Simulation summary

niobium aluminum carbide (Nb4AlC3) (#194), evaluated at temperature T = 600 K by DFT (r2SCAN) -> median mean free path of heat-carrying phonons 34 nm, median speed of heat-carrying phonons 2.5 km s⁻¹, median τ of heat-carrying phonons 13 ps
SrAl2O4 (P21), at 600 K by DFT (r2SCAN) -> median mean free path of heat-carrying phonons 11 nm, median speed of heat-carrying phonons 3.0 km s⁻¹, median τ of heat-carrying phonons 3.2 ps
K2YbMgBi2 (P-4m2), at 600 K by r2SCAN+rVV10 -> median mean free path of heat-carrying phonons 19 nm, median speed of heat-carrying phonons 1.4 km s⁻¹, median τ of heat-carrying phonons 12 ps
LiNi2P3O10 (#11), evaluated at temperature T = 300 K by r2SCAN+U -> median mean free path of heat-carrying phonons 40 nm, median speed of heat-carrying phonons 3.9 km s⁻¹, median τ of heat-carrying phonons 9.0 ps
cobalt manganese oxide (CoMn4O8) (#12), evaluated at temperature T = 300 K by r2SCAN+U -> median mean free path of heat-carrying phonons 28 nm, median speed of heat-carrying phonons 3.9 km s⁻¹, median τ of heat-carrying phonons 5.9 ps
half-Heusler HoPdBi, evaluated at temperature T = 300 K by DFT (r2SCAN) -> median mean free path of heat-carrying phonons 36 nm, median speed of heat-carrying phonons 1.8 km s⁻¹, median τ of heat-carrying phonons 15 ps
Ti-Au compound TiAu4 (#87), evaluated at temperature T = 300 K by DFT (r2SCAN) -> median mean free path of heat-carrying phonons 11 nm, median speed of heat-carrying phonons 1.5 km s⁻¹, median τ of heat-carrying phonons 6.4 ps
pyrochlore Mn2In2O7, evaluated at temperature T = 300 K by r2SCAN+U -> median mean free path of heat-carrying phonons 20 nm, median speed of heat-carrying phonons 3.5 km s⁻¹, median τ of heat-carrying phonons 4.8 ps